Ba2YLuAu2Te6 (C2/m) | GGA-PBEsol | density 7.755 g/cm³ | mean distance to the nearest neighbour 2.912 Å | lattice constant a 14.73 Å | lattice constant b 4.394 Å | lattice constant c 11.23 Å | β of the conventional cell 90.87 °
LaPdSn2 (P4/nmm) | r²SCAN | volume 26.2 Å³ per atom
Sr2NaAuO4 (P4/mmm) | HSE | calculated smallest direct gap 3.170 eV
BaVNiP2 (I-4m2), (001) in-plane biaxial strain of -2% | GGA-PBEsol | strain normal to the (001) plane 2.064 %